1. La₄AsTe₃ (I4/mmm): r2SCAN density of states within about 0.4 eV of the Fermi level 0.573 states/eV per atom
2. Mg₂YCu₉ (R3̄m): LAK (remark: doubtful: it includes the strain energy of another functional's geometry) energy of formation -0.1 eV/atom
3. Rb2LiTiCl6 (P-3m1), neutral Rb vacancy, 30-atom cell: r2SCAN+D3(BJ) net spin moment of the cell 2 μB, largest spin moment on one atom 0.594 μB
4. KAgSe (P4/nmm), Au substituting for Ag, 1 in 8: HSE06 substitution energy 0.5 eV
5. Mg₂Zr₄In₉Pb (Cm), short dopant–dopant distance: r2SCAN+SOC (remark: doubtful: it includes the strain energy of another functional's geometry) interaction energy of the pair (negative for attraction) -0.048 eV
6. Al₆C₃N₂ (R3̄m), iridium on the aluminum site (Ir_Al) (next to 1 N), site fraction 1/24: PBEsol+SOC (remark: doubtful: the moment doesn't fit the electron count, so bands are partly filled on this k-mesh) net spin moment of the cell 0.561 μB, largest spin moment on one atom 0.171 μB, largest orbital moment on one atom, in size 0.021 μB
7. FeCo5Ni12 (Cmmm), neutral Co vacancy (site 3 of 3), 36-atom cell: PBEsol density of states within about 0.4 eV of the Fermi level 1.155 states/eV per atom, spin polarisation near the Fermi level -60.49 %, net spin moment of the cell 35.93 μB, largest spin moment on one atom 2.769 μB
8. CdHgSe2 (Cm), (010) surface, 10.8 Å film: HSE06 computed band gap 1.5 eV
9. Nb₄V₂CN₅ (P3m1), neutral vacancy on the carbon sublattice (v_C), 48-atom host supercell: AM05 density of states within about 0.4 eV of the Fermi level 0.384 states/eV per atom
10. Y₃Ir₂Ga₉ (C2/m), silicon on the gallium site (Si_Ga) (8-fold site), site fraction 1/18: optPBE-vdW density of states within about 0.4 eV of the Fermi level 0.267 states/eV per atom
11. (112̄0) BaZnSi surface (P6₃/mmc), 4.3-Å-thick slab: PBEsol computed band gap 0.4 eV
12. BaRhIrSn2 (I-4m2), (100) surface, 8.9 Å film: LDA work function 4.0 eV
13. Ta3Al2C (P4132), Pb substituting for Al, 1 in 8: r2SCAN (remark: doubtful) substitution energy 2.5 eV
14. Zr₃Ta₃Al₂C₄ (P3m1), neutral aluminum-on-zirconium antisite (Al_Zr) (site 3 of 3), 36-atom host supercell: r2SCAN density of states within about 0.4 eV of the Fermi level 0.302 states/eV per atom
15. (110) Cr₃CN surface (Cmcm), 7.9-Å-thick slab: r2SCAN work function 4.2 eV
16. ScNiCu (I4mm): rev-vdW-DF2 density of states within about 0.4 eV of the Fermi level 0.699 states/eV per atom
17. PtNi2 (C2/m), Co substituting for Ni (next to 8 Ni and 4 Pt), 1 in 24: PBEsol density of states within about 0.4 eV of the Fermi level 1.466 states/eV per atom, spin polarisation near the Fermi level -46.39 %, net spin moment of the cell 21.32 μB, largest spin moment on one atom 1.896 μB
18. AuInBi (C2/m): PBEsol elastic Debye temperature 130.6 K
19. NaAlAsO₄F (C2/c), neutral helium in an interstitial position (Heᵢ), 32 atoms per supercell, pure elements as reference: PBEsol defect formation energy 0.9 eV
20. HfFe2Ni3 (Imm2): r2SCAN density of states within about 0.4 eV of the Fermi level 0.746 states/eV per atom, spin polarisation near the Fermi level -49.18 %, shear modulus (Hill average) 70.39 GPa, Young's modulus (Hill average) 186.6 GPa, largest spin moment on one atom 2.711 μB, energy of mixing from HfFe5 and HfNi5 in the F-43m structure 57.13 meV/atom
21. Mg2Zn3Ga4 (Fmmm): r2SCAN density of states within about 0.2 eV of the Fermi level 0.329 states/eV per atom
22. (001) Mg₅In₆Al surface (Immm), 13.6-Å-thick slab: r2SCAN mean distance to the nearest neighbour 3.117 Å, distance between the film's outermost nuclei 11.49 Å, shortest distance between two atoms 3.081 Å
23. (010) KSnH surface (P2₁/m), 6.9-Å-thick slab: HSE06 ionization energy 3.1 eV
24. LiScI₄ (C2/m), freestanding sheet, 1-layer slab: rVV10 energy of formation -1.5 eV/atom
25. Sr2CuSi (R3m), neutral Sr vacancy (site 2 of 2), 28-atom cell, from the pure elements: optB88-vdW (remark: doubtful: it includes the strain energy of another functional's geometry) defect formation energy 2.5 eV
26. h-Fe₃O₄ (Cmcm), vanadium on the iron site (site 1 of 2), site fraction 1/18: r2SCAN (remark: not the ground state) density of states within about 0.4 eV of the Fermi level 0.323 states/eV per atom, net spin moment of the cell 80.89 μB, largest spin moment on one atom 3.976 μB
27. TaWMo₂ (P4/mmm): PBEsol+DMFT largest lasting moment of a d shell in the paramagnet 0.076 μB, largest instantaneous moment of a d shell 1.722 μB, mass enhancement of the quasiparticles 1.059
28. TiAl (P3m1), neutral Al vacancy (site 2 of 5), 40-atom cell: PBEsol density of states within about 0.4 eV of the Fermi level 0.868 states/eV per atom
29. SrCoTeO₅ (C2/c): PBEsol+DMFT largest lasting moment of a d shell in the paramagnet 2.854 μB, largest instantaneous moment of a d shell 2.883 μB
30. Nb₅V₃C₃N₅ (P3m1): PBEsol density of states within about 0.4 eV of the Fermi level 0.511 states/eV per atom
31. Mg₅Ni (P4/mmm): r2SCAN density of states within about 0.2 eV of the Fermi level 0.397 states/eV per atom
32. Mg₂Ga (R32): PBEsol density of states within about 0.2 eV of the Fermi level 0.361 states/eV per atom